DFT results

Ta(110) (clean surface), surface Ta atom (bonded to 10 Ta, and to Si of the adsorbate; level with the adsorbate-free surface's top heavy atom) beside the adsorbed product of the step SiH4 → SiH3* + H*, θ = 0.81 nm⁻² by r²SCAN+rVV10 (remark: the product may have lower forms) => minimum Ta–Ta bond length 2.78 angstrom, maximum Ta–Ta bond length 3.41 angstrom, r(Ta_surf–Si_ads) 2.63 angstrom